## Cs2La2ZnCdSe6 (Amm2)
DFT-PBEsol results
aggregate shear-wave velocity V_S: 1.334 km/s
Debye temperature Θ_D from the average sound velocity: 139.5 K

## IrPt2Ag (Pmmm)
hybrid DFT (HSE06) results
aggregate shear-wave velocity V_S: 2.065 km/s
Debye temperature Θ_D from the average sound velocity: 278.2 K

## MgGaAlSe2Te2 (C2)
DFT-PBEsol results
aggregate shear-wave velocity V_S: 1.955 km/s
Debye temperature Θ_D from the average sound velocity: 212.9 K

## Cs3RbAu2HCl (Pm)
DFT-PBEsol results
aggregate shear-wave velocity V_S: 1.054 km/s
Debye temperature Θ_D from the average sound velocity: 102.7 K

## SrCuAgGeS3Se (P1)
DFT-PBEsol results
aggregate shear-wave velocity V_S: 1.986 km/s
Debye temperature Θ_D from the average sound velocity: 239.6 K
harmonic mean of the directional hole effective masses: 2.674 m_e

## Cu2ZnGeSeS3 (Cm)
SevenNet-l3i5 (machine-learned potential) results
aggregate shear-wave velocity V_S: 2.316 km/s
Debye temperature Θ_D from the average sound velocity: 285.7 K

## Ba2Ag2Bi2SeS5 (Pm)
DFT-PBEsol results
aggregate shear-wave velocity V_S: 1.934 km/s
Debye temperature Θ_D from the average sound velocity: 217.3 K

## La4Co3IrGe4 (I-42m)
PET-OMat-S (machine-learned potential) results
aggregate shear-wave velocity V_S: 1.766 km/s
Debye temperature Θ_D from the average sound velocity: 211.3 K